First-principles data

r2SCAN+SOC gives Mo5W (space group P4/mmm) a mean atomic volume of 15.7 Å^3/atom. optB88-vdW predicts that ordered Ge$_{0.25}$Si$_{0.75}$ (space group P2/m) (under biaxial strain of -1.5% in the (010) plane) has a mean atomic volume of 20.7 Å^3/atom. PBEsol gives YZr2Rh2Pt (space group I4/mmm) a mean atomic volume of 18.5 Å^3/atom. PET-OMat-S (machine-learned potential) predicts that Na$_{3}$Sr$_{3}$AsSb$_{2}$ (space group P$\bar{6}$2m) has a mean atomic volume of 31.0 Å^3/atom.